{"formula": "Al3B5N5P3", "sg": "Cm", "xc": "r²SCAN+D3(BJ)-ATM", "computed band gap [eV]": 0.99}
{"formula": "hexagonal U3Pd2PtIn3", "sg": "P-6, hexagonal", "xc": "HSE12", "computed band gap [eV]": 0.00}
{"formula": "CoAl12", "sg": "Im-3", "case": "(001) surface, 3.7 Å film", "xc": "HSE06 hybrid DFT", "computed band gap [eV]": 0.00}
{"formula": "tetragonal CrPd4", "sg": "I4/m, tetragonal", "case": "(110)-oriented surface, t_film = 12.9 Å", "xc": "HSE06 hybrid DFT", "remark": "not the ground state", "computed band gap [eV]": 0.00}
{"formula": "hexagonal Na3Sr3P2Sb", "sg": "P-62m, hexagonal", "xc": "vdW-DF-cx", "computed band gap [eV]": 0.91}
{"formula": "monoclinic CsK2Cr3Te6", "sg": "C2/m, monoclinic", "xc": "B3LYP", "computed band gap [eV]": 1.20}
{"formula": "monoclinic CuAgAl2O4", "sg": "P2/m, monoclinic", "xc": "HSE06 hybrid DFT", "computed band gap [eV]": 3.01}
{"formula": "Nb3Ru", "case": "(010)-oriented film, film thickness ~9 Å, {110}-oriented with respect to the parent cubic axes, V in place of the outermost Nb", "xc": "HSE06 hybrid DFT", "computed band gap [eV]": 0.00}
{"formula": "C14 TaV2", "case": "(10-10)-oriented surface, t_film = 13.1 Å", "experiment": "bulk TaV2 (C14, P63/mmc): band gap = 0 eV (a metal, no gap)", "xc": "HSE06 hybrid DFT", "computed band gap [eV]": 0.00}
{"formula": "orthorhombic Zr3MoV2Si3", "sg": "Amm2, orthorhombic", "xc": "DFT-LDA", "computed band gap [eV]": 0.00}
{"formula": "Ru4Ir4Co", "case": "(100) film, about 8 Å thick (on the ordered crystal's own axes)", "xc": "PBEsol+DMFT", "computed band gap [eV]": 0.00}
{"formula": "Pt7Ag5", "sg": "C2/m", "case": "(001) surface, 13.7 Å film", "xc": "HSE06 hybrid DFT", "computed band gap [eV]": 0.00}